When CsGeI₂Br in No. 47 (-1% uniaxial strain along [100]) is calculated with PBE, the longest distance from Br to its first shell of neighbours is 2.765 Å and the mean transverse strain is 0.178 %.